{"formula": "As in place of one Si atom 5.4 Å below the Si-terminated C49-TiSi2(021) surface", "case": "axes a < c < b", "xc": "rev-vdW-DF2", "remark": "this method missed its lab check on pure metals; the real surface would probably be partly covered by its own adatoms", "energy change on replacing one silicon atom with arsenic drawn from gaseous AsH₃ less 3/2 H₂, the removed atom going to solid silicon [eV]": -0.57}
{"formula": "Ga in place of one Mo atom 4.6 Å below the Mo(100) surface", "xc": "r2SCAN+rVV10 on rescaled rev-vdW-DF2 geometries", "remark": "the same calculation in rev-vdW-DF2 missed its lab check on pure metals; run without spin, though it may be magnetic", "energy change on replacing one molybdenum atom with gallium drawn from gaseous GaH₃ less 3/2 H₂, the removed atom going to solid molybdenum [eV]": -1.32}
{"formula": "In substituting for one Ru atom at a depth of 1.3 Å in Al-terminated RuAl(100)", "xc": "RPBE on rescaled rev-vdW-DF2 geometries", "remark": "the same calculation in rev-vdW-DF2 missed its lab check on pure metals", "energy change on replacing one ruthenium atom with indium drawn from gaseous InH₃ less 3/2 H₂, the removed atom going to solid ruthenium [eV]": 0.66, "energy of segregation from the corresponding site 4.3 Å deep to this site (negative if favorable) [eV]": 1.15}
{"formula": "substitutional nitrogen impurity on a host site 2.3 Å below the stepped (101̄5) face of ruthenium", "case": "N relaxes off the site", "xc": "RPBE on rescaled rev-vdW-DF2 geometries", "remark": "the same calculation in rev-vdW-DF2 missed its lab check on pure metals", "energy change on replacing one ruthenium atom with nitrogen drawn from gaseous NH₃ less 3/2 H₂, the removed atom going to solid ruthenium [eV]": 2.30, "energy of segregation from the corresponding site 3.9 Å deep to this site (negative if favorable) [eV]": -1.56}
{"formula": "Ti in place of one Ta atom 4.2 Å below the Si-terminated TaSi2(10-12) surface", "xc": "RPBE on rescaled rev-vdW-DF2 geometries", "remark": "the same calculation in rev-vdW-DF2 missed its lab check on pure metals", "substitution energy E_sub (Ti on the Ta site, elemental solid reference states) [eV]": -0.17}
{"formula": "W_Si defect 3.3 Å beneath the Ni/Si-terminated (010) surface of NiSi", "case": "axes b < a < c", "xc": "BEEF-vdW on rescaled rev-vdW-DF2 geometries", "remark": "the same calculation in rev-vdW-DF2 missed its lab check on pure metals", "substitution energy E_sub (W on the Si site, elemental solid reference states) [eV]": 2.27, "energy of segregation from the corresponding site 5.0 Å deep to this site (negative if favorable) [eV]": -0.88}
{"formula": "single Mo-for-Si substitution 0.6 Å beneath the terminating Ni layer of δ-Ni₂Si(100)", "case": "axes b < a < c", "xc": "RPBE on rescaled rev-vdW-DF2 geometries", "remark": "the same calculation in rev-vdW-DF2 missed its lab check on pure metals; the clean slab may be magnetic", "substitution energy E_sub (Mo on the Si site, elemental solid reference states) [eV]": 2.50}
{"formula": "substitutional W on one Si site 1.5 Å below the Si-terminated IrSi(011) surface", "case": "axes b < a < c", "xc": "RPBE on rescaled rev-vdW-DF2 geometries", "remark": "the same calculation in rev-vdW-DF2 missed its lab check on pure metals; a whole plane shifted sideways, so it may depend on the slab's size", "substitution energy E_sub (W on the Si site, elemental solid reference states) [eV]": 2.04}